According to r2SCAN+rVV10, Bi2MgS4 [R-3m] has an exfoliation energy (E_exf) of 17.2 meV Å⁻², an exfoliation energy of 33 meV/atom and a monolayer ionization potential of 6.43 eV.
According to r2SCAN+rVV10, monoclinic C7H3CdNO4 [P21/c] has an exfoliation energy (E_exf) of 14.3 meV Å⁻², an exfoliation energy of 15 meV/atom, a monolayer ionization potential of 5.37 eV and an electron affinity of an isolated layer of 1.82 eV.
According to r2SCAN+rVV10, trigonal Tl2PbS2 [P-3m1] has an exfoliation energy (E_exf) of 22.5 meV Å⁻², an exfoliation energy of 67 meV/atom and an E_exf (lower-energy stacking) of 22.8 meV Å⁻².
According to r2SCAN+rVV10, InSbTe2 [P21/m] has an exfoliation energy (E_exf) of 29.8 meV Å⁻², an exfoliation energy of 74 meV/atom, a monolayer density of states at the Fermi level of 0.17 per eV per atom, an energy overlap between the valence and conduction bands of a single layer of 0.58 eV and a work function W of the 2D sheet of 4.01 eV.
At the r2SCAN+rVV10 level, monoclinic CrPSeS3 [C2/m] shows an exfoliation energy (E_exf) of 16.6 meV Å⁻², an exfoliation energy of 57 meV/atom, a monolayer ionization potential of 6.27 eV, an electron affinity of an isolated layer of 4.65 eV and a monolayer thickness between outermost atomic centers of 3.68 Å.
At the r2SCAN+U+rVV10 level, monoclinic CoSeO3·H2O [P21/c] shows an exfoliation energy (E_exf) of 16.1 meV Å⁻², an exfoliation energy of 27 meV/atom, a monolayer ionization potential of 5.83 eV and an electron affinity of an isolated layer of 2.27 eV.
At the r2SCAN+rVV10 level, monoclinic Ni2CoSe6 [C2/m] shows an exfoliation energy (E_exf) of 26.1 meV Å⁻², an exfoliation energy of 94 meV/atom, an interlayer binding energy without relaxation of the isolated layer of 34.2 meV Å⁻², an E_exf (lower-energy stacking) of 33.0 meV Å⁻² and a monolayer density of states at the Fermi level of 0.26 per eV per atom.
At the r2SCAN+rVV10 level, ErSCl [Pmmn] (remark: 4f levels left out) shows an exfoliation energy (E_exf) of 14.7 meV Å⁻², an exfoliation energy of 51 meV/atom, a monolayer ionization potential of 7.13 eV, an electron affinity of an isolated layer of 3.67 eV and a monolayer thickness between outermost atomic centers of 5.77 Å.
At the r2SCAN+rVV10 level, monoclinic NbNi2S3 [P21/m] shows an exfoliation energy (E_exf) of 24.1 meV Å⁻², an exfoliation energy of 72 meV/atom, a monolayer density of states at the Fermi level of 0.54 per eV per atom, a work function W of the 2D sheet of 5.43 eV and a monolayer thickness between outermost atomic centers of 3.09 Å.
At the r2SCAN+rVV10 level, monoclinic CrS6F2 [C2/m] shows an exfoliation energy (E_exf) of 22.0 meV Å⁻², an exfoliation energy of 77 meV/atom, a monolayer ionization potential of 4.83 eV and an electron affinity of an isolated layer of 3.93 eV.
According to r2SCAN+rVV10, orthorhombic BiSbO3 [Pnnm] has an exfoliation energy (E_exf) of 23.1 meV Å⁻², an exfoliation energy of 57 meV/atom, a monolayer ionization potential of 4.94 eV and an electron affinity of an isolated layer of 1.12 eV.
At the r2SCAN+rVV10 level, monoclinic PdSnS4 [P2/m] shows an exfoliation energy (E_exf) of 20.0 meV Å⁻², an exfoliation energy of 74 meV/atom and an E_exf (lower-energy stacking) of 21.3 meV Å⁻².